DFT results

| Formula | Symmetry | Method | Magnetic moment [μB/atom] |
|---|---|---|---|
| Mn2Se3 | P-3m1, trigonal | r2SCAN+rVV10 | 1.6 |